When HO–Si(O)–S–Si–SH dimers at +0.5% strain is calculated with VASP (PBE, initial state), the O 1s core-level shift is -0.95 eV and the Si 2p core-level shift of the right atom is 0.84 eV.
We ran HSE (33% exact exchange) defect energies in mass action on GaSb, doped with 10^19.95 cm⁻³ Zn, grown at 700 °C with anion share 0.7 and 10^−1 bar of hydrogen, annealed at 400 °C (remark: in holes, at the solubility limit) and found that its log₁₀(doping limit/cm⁻³) is 20.54.
We ran GGA-PBE on Th3Ir (Pm-3m, no. 221) and found that its net magnetization is 0.0 μ_B/atom.
When Al2O3: α-Al2O3 with 2 C, 1 O and 1 Si added, and 3 Al removed, in charge state +1, structure 3580c2 is calculated with our DFT code (PBEsol), the energy change from the start is -8.27 eV.